Simulation summary

r2SCAN meta-GGA predicts that a Zn atom (bonded to 4 O; 3.79 Å from the defect) at an O vacancy holding two H (charge +2; as one H on metal and a hydroxyl; the missing O was bonded to 2 Ga and 1 Zn; nearest metals Ga at 1.9 Å, Ga at 1.9 Å, Ga at 2.9 Å, Zn at 3.0 Å and Zn at 3.3 Å) in Ga-Zn-O in the amorphous phase (Ga:Zn at. ratio 1:2) (remark: not checked against measurements; a learned potential made the glass; without the cell's charged background, about 0.2 eV higher per unit of positive charge; with the core hole its sign may differ) has a ΔEB(Zn 1s, initial state) with respect to the pristine-film Zn average of -0.10 eV and a Zn 1s binding energy shift without final-state effects, relative to the same atom in the absence of the defect of 0.09 eV.
r2SCAN meta-GGA predicts that a Zn atom (bonded to 4 O; 3.06 Å from the defect) at an O vacancy with one H 2.5 Å away (charge -1; as H on metal; the missing O was bonded to 2 In and 2 Zn; the metals nearest to the vacant site are In at 1.7 Å, Zn at 1.8 Å, In at 2.1 Å, Zn at 2.3 Å and Ga at 3.4 Å) in InGaZnO₄ in a low-density amorphous state at 5.24 g/cm³ (remark: not checked against measurements; a learned potential made the glass; it may ionize in a larger cell; metals trap two of the electrons, and in HSE06 such forms are almost never as stable as charge +1; without the cell's charged background, about 0.2 eV higher per unit of positive charge; with the core hole its sign may differ) has a ΔEB(Zn 1s, initial state) with respect to the pristine-film Zn average of -0.16 eV and a Zn 1s binding energy shift without final-state effects, relative to the same atom in the absence of the defect of -0.03 eV.
r2SCAN meta-GGA predicts that a Zn atom (bonded to 4 O; 3.72 Å from the defect) at interstitial H (charge -1; as H on metal; nearest metals Zn at 1.6 Å, Zn at 2.4 Å, In at 2.7 Å, In at 3.3 Å and In at 3.4 Å) in In-Zn-O in the amorphous phase (In:Zn at. ratio 2:1) (remark: not checked against measurements; a learned potential made the glass; usually not the lowest form at this charge; without the cell's charged background, about 0.2 eV higher per unit of positive charge; with the core hole its sign may differ) has a ΔEB(Zn 1s, initial state) with respect to the pristine-film Zn average of -0.06 eV and a Zn 1s binding energy shift without final-state effects, relative to the same atom in the absence of the defect of -0.32 eV.
r2SCAN meta-GGA gives a Zn atom (with a share of the trapped electrons; neighbours O at 1.95 and 2.01 Å; nearest metal Zn at 2.43 Å; 1.57 Å from the defect) at an O vacancy (charge 0; the missing O was bonded to 1 In, 1 Ga and 2 Zn; nearest metals Zn at 1.6 Å, Zn at 1.6 Å, In at 2.0 Å, Ga at 2.3 Å and Zn at 3.3 Å) in amorphous In-Ga-Zn oxide (In:Ga:Zn = 2:1:3) (remark: not checked against measurements; a learned potential made the glass; with the core hole its sign may differ) a ΔEB(Zn 1s, initial state) with respect to the pristine-film Zn average of 1.05 eV and a Zn 1s binding energy shift without final-state effects, relative to the same atom in the absence of the defect of 1.40 eV.
r2SCAN meta-GGA predicts that a Zn atom (bonded to 4 O; 3.29 Å from the defect) at an O vacancy holding one H (charge +1; as H on metal; the missing O was bonded to 1 In and 3 Zn; nearest metals Zn at 2.1 Å, Zn at 2.2 Å, Zn at 2.4 Å, In at 2.4 Å and Zn at 3.1 Å) in In-Zn-O in the amorphous phase (In:Zn at. ratio 1:5) (remark: not checked against measurements; a learned potential made the glass; without the cell's charged background, about 0.2 eV higher per unit of positive charge; with the core hole its sign may differ) has a ΔEB(Zn 1s, initial state) with respect to the pristine-film Zn average of -0.28 eV and a Zn 1s binding energy shift without final-state effects, relative to the same atom in the absence of the defect of 0.02 eV.
r2SCAN meta-GGA gives a Zn atom (bonded to 5 O; to 4 O without the defect; 2.38 Å from the defect) at interstitial H (charge -1; as a hydroxyl; nearest metals Zn at 2.4 Å, Zn at 2.5 Å, Ga at 2.6 Å, Ga at 2.8 Å and Zn at 3.0 Å) in amorphous Ga-Zn oxide (Ga:Zn = 1:1) (remark: not checked against measurements; a learned potential made the glass; metals trap two of the electrons; includes a lasting rearrangement of the glass; without the cell's charged background, about 0.2 eV higher per unit of positive charge; with the core hole its sign may differ) a ΔEB(Zn 1s, initial state) with respect to the pristine-film Zn average of -0.37 eV and a Zn 1s binding energy shift without final-state effects, relative to the same atom in the absence of the defect of -0.44 eV.
r2SCAN meta-GGA gives a Zn atom (neighbours O at 1.93, 1.97 and 2.06 Å; H at 1.70 Å; nearest metal Zn at 2.79 Å; 1.7 Å from the defect) at an O vacancy holding two H (charge +2; as one H on metal and a hydroxyl; the missing O was bonded to 2 In and 2 Zn; nearest metals Zn at 1.9 Å, In at 2.1 Å, Zn at 2.6 Å, In at 3.0 Å and In at 3.6 Å) in In-Zn-O in the amorphous phase (In:Zn at. ratio 1:1) (remark: not checked against measurements; a learned potential made the glass; without the cell's charged background, about 0.2 eV higher per unit of positive charge; with the core hole its sign may differ) a ΔEB(Zn 1s, initial state) with respect to the pristine-film Zn average of 0.56 eV and a Zn 1s binding energy shift without final-state effects, relative to the same atom in the absence of the defect of 0.54 eV.
r2SCAN meta-GGA gives a Zn atom (bonded to 5 O; 3.35 Å from the defect) at interstitial H (charge +1; as a hydroxyl; nearest metals Zn at 2.5 Å, Zn at 2.6 Å, Zn at 2.6 Å, Zn at 2.7 Å and Zn at 2.9 Å) in amorphous In-Zn oxide (In:Zn = 1:2) (remark: not checked against measurements; a learned potential made the glass; without the cell's charged background, about 0.2 eV higher per unit of positive charge; with the core hole its sign may differ) a ΔEB(Zn 1s, initial state) with respect to the pristine-film Zn average of -0.21 eV and a Zn 1s binding energy shift without final-state effects, relative to the same atom in the absence of the defect of -0.04 eV.
r2SCAN meta-GGA predicts that a Zn atom (bonded to 4 O; 3.81 Å from the defect) at an O vacancy with one H 2.1 Å away (charge -1; as H on metal; the missing O was bonded to 1 Ga and 2 Zn; the metals nearest to the vacant site are Ga at 1.4 Å, Zn at 1.7 Å, Zn at 1.7 Å, Zn at 2.9 Å and Ga at 3.2 Å) in Ga-Zn-O in the amorphous phase (Ga:Zn at. ratio 1:5) (remark: not checked against measurements; a learned potential made the glass; metals trap two of the electrons, and in HSE06 such forms are almost never as stable as charge +1; without the cell's charged background, about 0.2 eV higher per unit of positive charge; with the core hole its sign may differ) has a ΔEB(Zn 1s, initial state) with respect to the pristine-film Zn average of -0.12 eV and a Zn 1s binding energy shift without final-state effects, relative to the same atom in the absence of the defect of -0.02 eV.
r2SCAN meta-GGA gives a Zn atom (bonded to 4 O; 3.38 Å from the defect) at an O vacancy holding two H (charge 0; as two H on metals; the missing O was bonded to 1 In and 2 Zn; nearest metals Zn at 2.0 Å, In at 2.0 Å, Zn at 2.3 Å, In at 3.2 Å and Ga at 3.5 Å) in amorphous In-Ga-Zn oxide (In:Ga:Zn = 3:1:2) (remark: not checked against measurements; a learned potential made the glass; with the core hole its sign may differ) a ΔEB(Zn 1s, initial state) with respect to the pristine-film Zn average of 0.06 eV and a Zn 1s binding energy shift without final-state effects, relative to the same atom in the absence of the defect of 0.01 eV.
r2SCAN meta-GGA predicts that a Zn atom (bonded to 4 O; 3.61 Å from the defect) at an O vacancy holding one H (charge -1; as H on metal; the missing O was bonded to 1 Ga and 3 Zn; nearest metals Ga at 1.8 Å, Zn at 2.0 Å, Zn at 2.0 Å, Zn at 2.6 Å and In at 3.3 Å) in amorphous In-Ga-Zn-O (In:Ga:Zn = 1:3:6) (remark: not checked against measurements; a learned potential made the glass; it may ionize in a larger cell; metals trap two of the electrons, and in HSE06 such forms are almost never as stable as charge +1; without the cell's charged background, about 0.2 eV higher per unit of positive charge; with the core hole its sign may differ) has a ΔEB(Zn 1s, initial state) with respect to the pristine-film Zn average of 0.17 eV and a Zn 1s binding energy shift without final-state effects, relative to the same atom in the absence of the defect of 0.16 eV.
r2SCAN meta-GGA predicts that a Zn atom (bonded to 4 O; 2.73 Å from the defect) at an O vacancy holding two H (charge 0; as two H on metals; the missing O was bonded to 4 Zn; nearest metals Zn at 1.7 Å, Zn at 2.0 Å, Zn at 2.5 Å, Zn at 3.1 Å and Zn at 3.4 Å) in In-Zn-O in the amorphous phase (In:Zn at. ratio 1:3) (remark: not checked against measurements; a learned potential made the glass; includes a lasting rearrangement of the glass; with the core hole its sign may differ) has a ΔEB(Zn 1s, initial state) with respect to the pristine-film Zn average of -0.21 eV and a Zn 1s binding energy shift without final-state effects, relative to the same atom in the absence of the defect of -0.15 eV.
r2SCAN meta-GGA predicts that a Zn atom (with a share of the trapped electrons; neighbours O at 2.01, 2.09 and 2.11 Å; nearest metal Ga at 2.65 Å; 1.59 Å from the defect) at an O vacancy (charge 0; the missing O was bonded to 1 In, 1 Ga and 1 Zn; nearest metals Zn at 1.6 Å, Ga at 1.6 Å, In at 2.2 Å, Ga at 3.2 Å and Ga at 3.7 Å) in amorphous In-Ga-Zn-O (In:Ga:Zn = 3:2:1) (remark: not checked against measurements; a learned potential made the glass; with the core hole its sign may differ) has a ΔEB(Zn 1s, initial state) with respect to the pristine-film Zn average of 0.89 eV and a Zn 1s binding energy shift without final-state effects, relative to the same atom in the absence of the defect of 0.57 eV.
r2SCAN meta-GGA predicts that a Zn atom (bonded to 5 O; 2.97 Å from the defect) at interstitial H (charge -1; as H on metal; nearest metals In at 1.8 Å, In at 2.1 Å, Zn at 3.0 Å, In at 3.1 Å and In at 3.4 Å) in amorphous In-Ga-Zn-O (In:Ga:Zn = 4:1:1) (remark: not checked against measurements; a learned potential made the glass; usually not the lowest form at this charge; without the cell's charged background, about 0.2 eV higher per unit of positive charge; with the core hole its sign may differ) has a ΔEB(Zn 1s, initial state) with respect to the pristine-film Zn average of -0.12 eV and a Zn 1s binding energy shift without final-state effects, relative to the same atom in the absence of the defect of -0.06 eV.